Calculated properties

1. B₂CuO₆Sn in P1̄, no. 2: r2SCAN+U field gradient Vzz (Cu) -22.2 ×10²¹ V/m², field gradient's asymmetry (Cu) 0.02, quadrupole coupling size (Cu) 118 MHz, highest NQR line (Cu) 59.1 MHz, field gradient Vzz (Sn) -9.52 ×10²¹ V/m², field gradient's asymmetry (Sn) 0.15
2. hafnium indium nitride (Hf₂InN) in P6₃/mmc, no. 194: r2SCAN absorption of a small sphere in water (400 to 700 nm) 13 μm²/μm³, absorption of a small sphere in water (700 to 1350 nm) 5.1 μm²/μm³
3. Rb2RhTe3O12 in R-3m: r2SCAN field gradient Vzz (Rb) 0.85 ×10²¹ V/m², field gradient's asymmetry (Rb) 0.19, quadrupole coupling size (Rb) 2.75 MHz, highest NQR line (Rb) 1.38 MHz, field gradient Vzz (Rh) -16.1 ×10²¹ V/m², field gradient's asymmetry (Rh) 0.11
4. O₈RbS₂Yb in P2/c, no. 13: r2SCAN quadrupole coupling size (S) 4.78 MHz, highest NQR line (S) 2.70 MHz